{"compound": "amorphous SiO2 with 4.1 OH per nm², carrying the product of O-H* + WF6 → O-WF5* + HF", "system": "H2 adsorbed, surface cell area 1.45 nm²", "method": "optB88-vdW//r2SCAN+rVV10", "remark": "not checked against measurements; one patch of a glass that a learned potential made; the reference surface relaxed to a lower form; the slab has a lower form", "molecular adsorption energy (negative if bound) [eV]": -0.07}